Within rev-vdW-DF2, Hf(CH<sub>3</sub>)<sub>2</sub>* → Hf(CH<sub>3</sub>)* + CH<sub>3</sub>* on Hf/N-terminated HfN(100) is found to have a Hf–C distance in the transition state, breaking bond of 3.83 Å, an imaginary frequency of the transition state (magnitude, rigid slab) of 201 cm-1, a net atomic Bader charges summed over the adsorbate in the transition state of -0.57 e and a zero-point energy contribution to the forward activation barrier of -0.01 eV.